Q: What does HISS give for O vacancy in amorphous Sn–Zn–O with a cation ratio Sn:Zn of 1:2 (remark: a learned potential made the glass; not checked against measurements; some of its traps are shallow in r2SCAN, and may ionise in a larger cell)?
A: The standard deviation over sites of the transition level (+2/0) is 0.48 eV, the standard deviation over sites of the transition level (+2/0, after any downhill hop at each charge) is 0.47 eV and the standard deviation over sites of the transition level (+2/0, with both charges kept at one site) is 0.35 eV.

Q: What does DD-PBE0 give for H interstitial in amorphous In-Nb-O (In:Nb = 5:1) (remark: a learned potential made the glass; not checked against measurements; single trapped electrons weren't searched, and may be lower in hybrids; some of its traps are shallow in r2SCAN, and may ionise in a larger cell)?
A: The standard deviation over sites of the transition level (+1/-1) is 0.24 eV and the standard deviation over sites of the transition level (+1/-1, after any downhill hop at each charge) is 0.22 eV.

Task: estimate the DD-PBE0 result for interstitial H in amorphous In-Sb oxide (In:Sb = 5:1) (remark: a learned potential made the glass; not checked against measurements).
Answer: standard deviation over sites of the transition level (+1/-1, counting only the hydride at -1) 0.10 eV

Task: estimate the HISS result for O at an interstitial site in amorphous In-Ga-Zn oxide (In:Ga:Zn = 10:1:1 at. ratio) (remark: a learned potential made the glass; not checked against measurements, and a related check on crystals missed).
Answer: standard deviation over sites of the transition level (0/-2) 0.19 eV and standard deviation over sites of the transition level above valence band (0/-2) 0.18 eV